Calculated properties

According to ωB97M(2) with measured sublimation enthalpies, the reaction Ru(chd)(CO)3(g) + 4/3 O3(g) → Ru(s) + C6H6(g) + 3 CO2(g) + H2O(g) (chd: 1,3-cyclohexadiene) (remark: the same calculation in ωB97M-V missed its lab check) has a ΔH_rxn(298 K) of -11.65 eV.
According to rev-vdW-DF2, the reaction OCHCHCO* → OCCHCO* + H* on Rh(100) (remark: this method missed its lab check) has a barrier height from the adsorbed reactant to the transition state of 0.72 eV and an E_TS − E(gas-phase reactant) of -2.23 eV.
At the transition-state theory on PBEsol level, an isolated Ag adatom at a close-packed step edge of V(110) (remark: the same calculation in r2SCAN+rVV10 missed its lab check on barriers) shows a hopping rate per path along the step edge, at its foot, at 25 °C of 6.6e+08 s⁻¹, a hopping rate per path along the step edge, at its foot, at 100 °C of 3.2e+09 s⁻¹, a hopping rate per path along the step edge, at its foot, at 250 °C of 1.9e+10 s⁻¹ and a hopping rate per path along the step edge, at its foot, at 400 °C of 5e+10 s⁻¹.
According to HSE06 on r2SCAN geometries, an O atom (bonded to 1 In, 1 Ga and 1 Zn; 3.18 Å from the defect) at an O vacancy holding one H (charge -1; as H on metal; the missing O was bonded to 1 In, 2 Ga and 1 Zn; nearest metals Zn at 1.9 Å, Ga at 1.9 Å, In at 2.5 Å, Ga at 2.9 Å and Ga at 3.1 Å) in a-InGaZnO4 (remark: such values missed their lab check; a learned potential made the glass; it may ionize in a larger cell; metals trap two of the electrons, and in HSE06 such forms are almost never as stable as charge +1; includes a lasting rearrangement of the glass) has a ¹⁷O quadrupole coupling C_Q (eQV_zz/h) of 5.56 MHz.
According to PBEsol ΔSCF on r2SCAN+rVV10 geometries, a C atom (in C2H5; bonded to 2 H and C, and to 3 Co of the surface; one of 2 alike) of the adsorbed product of the step ZnEt* → Zn* + Et* (earlier: ZnEt2 dissociates at its bond to Et) on clean Co(0001) (surface concentration Γ = 1.19 nm⁻²) (remark: not checked against measurements; the product may have lower forms) has a C 1s core-level shift vs. C bonded to 3 H and C in gaseous DEZ (adsorbate-free surface work function added) of -1.08 eV.
According to RPBE on rescaled r2SCAN geometries, carbon trapped by the nickel vacancy in nickel monosilicide (space group Pnma) (C neighbouring 4 Si and 1 Ni, vacancy creation included, C from CH4 precursor giving off H2, Ni removed to its elemental phase) (remark: not checked against measurements) has a solution energy without ZPE correction of 4.68 eV and a ZPE-corrected solution energy (ZPE from r2SCAN) of 4.15 eV.
At the r2SCAN meta-GGA level, scandium trialuminide (space group Pm-3m) (L1_2 structure, equibiaxial tension in the (111) plane with equal in-plane strains, free along the normal) (remark: past the first instability in r2SCAN) shows a d(Al–Al) of the most stretched bond at a biaxial strain of 12% of 3.233 Å, a d(Al–Al) of the most stretched bond at a biaxial strain of 14% of 3.291 Å, a d(Al–Al) of the most stretched bond at a biaxial strain of 16% of 3.349 Å, a d(Al–Al) of the most stretched bond at a biaxial strain of 18% of 3.407 Å, a d(Al–Al) of the most stretched bond at a biaxial strain of 20% of 3.464 Å and a d(Al–Al) of the most stretched bond at a biaxial strain of 22% of 3.522 Å.
According to rev-vdW-DF2, the CCHCHC adsorbate on Ir(100) (remark: this method missed its lab check) has a formation energy relative to CH4(g) and H2(g) of 3.58 eV.
According to harmonic transition-state theory on rev-vdW-DF2, the reaction Al(CH3)F* → AlF* + CH3* on Pt(111) (remark: this method missed its lab check on barriers) has a base-10 logarithm of the per-site reverse rate constant in s⁻¹ at 300 °C and unit coverages of 8.7.
According to PBE0-D3(BJ)//ωB97X-D3(BJ), CrO2Cl2 + SiH2I2 → CrO2ClI + SiH2ClI (gas-phase ligand exchange) (remark: not checked against measurements) has a ΔH_rxn at 298 K of -23.6 kJ mol⁻¹.
At the r2SCAN meta-GGA level, the fluorine-scandium pair (F_i–Sc_Si) in 4H-silicon carbide (space group P63mc) (minimum-energy configuration at every charge state) (remark: not checked against measurements) shows a minimum principal component of the elastic dipole tensor, charge state -2, Fermi level at the valence band maximum (positive for expansion) of 21.4 eV, a median eigenvalue of P_ij for q = -2 and E_F = E_v (positive = lattice expansion) of 25.4 eV and a highest principal component of the elastic dipole tensor, P_max (charge state -2, Fermi level at the valence band maximum, positive for expansion of the host) of 29.8 eV.
At the level of a mean-field microkinetic model on RPBE//rev-vdW-DF2 (worse than guessing on published processes), thermal ALD of NiAl on Al-terminated NiAl(100) from Ni(dmap)2, then Al(CH3CH(CH2)CH3)3 (doses: 10 Pa for 2 s then 100 Pa for 10 s, with 5 s purges, dmap: 1-dimethylamino-2-propoxide) (remark: this model missed its lab check; growth from the precursor alone may be false; the precursor already loosens a ligand as it lands; the model has no sink for the precursor's carbon, so any that stays limits growth; saturation is unsure, as dense layers rebuild the surface; unlimited, CVD-like growth from an endless supply of gas, off the film's composition, with solid C favoured; the precursor alone deposits more if its residues can form a compound; not yet steady) shows a net growth per cycle of aluminum at a deposition temperature of 400 °C of 0.20 atoms/nm² and a net growth per cycle of nickel at a deposition temperature of 400 °C of 12000 atoms/nm².
According to rev-vdW-DF2, the reaction HfH(cyclo[CCHCHCHCH])CpCl* → HfH(cyclo[CCHCHCHCH])Cl* + (Cp)* on Hf/N-terminated HfN(100) (remark: the barrier may be far too high, as the path may not begin at the reactant's lowest pose; the saddle is mainly another motion than the bond's breaking) has a breaking Hf-C bond distance at the TS of 2.75 Å, a rigid-slab imaginary frequency at the first-order saddle point, given as a positive number of 38 cm^-1, a q_ads(TS), net Bader charge of -1.20 e and a ΔE_ZPE‡ for the forward reaction of 0.00 eV.
At the collision theory for hard spheres 5 Å across level, the abstraction CrO2Cl2(g) + SiCl3(g) → CrO2Cl(g) + SiCl4(g) (remark: not checked against measurements; no saddle was found, and the real rate may be far lower; one step's saddle wasn't found in DFT) shows a log10 of an upper limit on the rate constant (cm³ molecule⁻¹ s⁻¹) at 100 °C in the high-pressure limit of -9.6, a log10 of an upper limit on the rate constant (cm³ molecule⁻¹ s⁻¹) at 200 °C in the high-pressure limit of -9.5, a log10 of an upper limit on the rate constant (cm³ molecule⁻¹ s⁻¹) at 300 °C in the high-pressure limit of -9.5 and a log10 of an upper limit on the rate constant (cm³ molecule⁻¹ s⁻¹) at 400 °C in the high-pressure limit of -9.5.
At the HSE06 on r2SCAN geometries level, an O atom (bonded to 2 In and 1 Ga; 2.77 Å from the defect) at interstitial H (charge -1; as a hydroxyl; nearest metals Ga at 2.4 Å, In at 2.8 Å, In at 3.0 Å, In at 3.2 Å and Ga at 3.2 Å) in amorphous In-Ga-Zn oxide (In:Ga:Zn = 3:2:1) (remark: such values missed their lab check; a learned potential made the glass; it may ionize in a larger cell; metals trap two of the electrons, and in HSE06 such forms are almost never as stable as charge +1; includes a lasting rearrangement of the glass) shows a ¹⁷O quadrupole coupling C_Q (eQV_zz/h) of 5.64 MHz.
According to HSE06 on r2SCAN geometries, an O atom (bonded to 2 Ga and 2 Zn at 1.88 to 2.14 Å) in amorphous phase of In-Ga-Zn-O with 1:2:1 cation stoichiometry (quenched sample no. 5, free of defects) (remark: such values missed their lab check; a learned potential made the glass; the sign means little, as η is near 1) has a ¹⁷O quadrupole coupling C_Q (eQV_zz/h) of 1.88 MHz.